First-principles data

rutile O₂Sn in #136 (+3% (001) biaxial strain) was studied in DFT-PBE, where its E(ε) − E(0) equals 16.03 meV per atom and its mean in-plane stress σ∥ (positive = tensile) equals 6.262 GPa.

Within DFT-PBE, pre-perovskite O₃PbTi in #87 (-2.25% biaxial strain parallel to (110), zero out-of-plane strain) (remark: doubtful) is found to have a directionally averaged hole effective mass (harmonic mean) of 1.333 m_e.

As₂Ga₄P₃Sb in #8 (+2% biaxial strain parallel to (001), zero out-of-plane strain) was studied in SevenNet-0 (machine-learned potential) (remark: doubtful: it relaxed to a cell whose proportions differ from the given one's by over 8%), where its E(ε) − E(0) equals 7.182 meV per atom and its mean in-plane stress σ∥ (positive = tensile) equals 2.376 GPa.

Ge₂N₄Zr in #160 was studied in DFT-PBEsol, where its electron effective mass m* equals 0.15 m_e.

Within HSE06@PBE, AlGaInP₃ in #156 (ε_[11̄00] = -1.5%, uniaxial) is found to have a theoretical band gap Eg of 1.72 eV.

CdGaOs₂Zn₄ in #166 was studied in DFT-PBE, where its volume equals 14.9 A^3/atom.

Te₅Tl₂ in #87 was studied in DFT (LDA) (remark: without LO-TO splitting), where its top zone-centre optical mode equals 157 1/cm.

Within DFT-r2SCAN, MnO₆Se₂ in #14 (+3% strain along [001], no Poisson relaxation) is found to have a theoretical band gap Eg of 1.94 eV.